First-principles data

Crystal, Symmetry, System, Theory, Work function [eV]
Y4Ge2N, "I4/mmm, tetragonal", "(001)-oriented surface, 15.1 Å film", DFT (PBEsol), 2.93
MoRhPt, "I4mm, tetragonal", "(110)-oriented surface, 9.7 Å film", HSE06 hybrid DFT, 4.80
Pt5Cu, "C2/m, monoclinic", "(100)-oriented surface, 11.6 Å film", optB88-vdW, 6.01
ZrAuCu, P-6m2, "(11-20) surface, 11.2 Å film", r2SCAN meta-GGA, 4.29